compound, symmetry, case, functional, typical Ge–Ge nearest-neighbor distance [Å], typical nearest-neighbor distance from Ge to Ru [Å], typical Ru–Ru nearest-neighbor distance [Å]
Ru, #194, "random distribution of Ge on the Ru sublattice, 6.2 defects per 100 lattice sites", PBEsol, 3.61, 2.62, 2.60